crystal; space group; method; density of states within about 0.2 eV of the Fermi level [states/eV per atom]; mean Fermi velocity [10⁵ m/s]
ordered Ta0.25Nb0.75; Fm-3m, no. 225; rSCAN; 1.388; 5.623